Ca3SbBO3 [P63/mmc]; r²SCAN, of the electrons alone, at long wavelengths; refr. index 2.233; optical birefringence 0.110